Task: estimate the HSE06+D3(BJ) result for Bi2O4Sr [R-3m, #166] (remark: without LO-TO splitting).
Answer: highest zone-center phonon 719 cm-1

Q: What does DFT (r2SCAN) give for PbS [P21/m, #11]?
A: The static dielectric constant is 35.2.
In experiments on PbS (rock salt, Fm-3m), the static permittivity is 169.

Q: What does DFT-PBEsol give for AgAl4 [C2/m, #12] (in the AgZn4 lattice)?
A: The density of states within about 0.2 eV of the Fermi level is 0.343 states/eV per atom, the Drude plasma energy (mean over directions) is 9.117 eV and the resistivity times mean free path, ρλ (mean over directions) is 7.148 10⁻¹⁶ Ω m².

Task: estimate the DFT (r2SCAN) result for Fr2ZnF5 [P4/mmm] (-1% uniaxial strain along [110]).
Answer: volume 22.6 Å³/atom

Task: estimate the WC result for Au2PdZn [I-4m2, #119] (in the NiAu2Zn lattice).
Answer: theoretical band gap 0.00 eV

Task: estimate the DFT-PBEsol result for Zr3Ti3AgIn [R3].
Answer: theoretical band gap 0.00 eV

Task: estimate the DFT (r2SCAN) result for MgAgAuGeS4 [I-4].
Answer: hole mass (harmonic mean over directions) 0.712 m_e and highest zone-centre vibration of the computed cell 370.9 cm⁻¹

Q: What does PBEsol+DMFT give for NbV [Cmmm, #65] (in the TaNb lattice)?
A: The largest lasting moment of a d shell in the paramagnet is 0.870 μB, the largest instantaneous moment of a d shell is 2.126 μB and the mass enhancement of the quasiparticles is 1.642.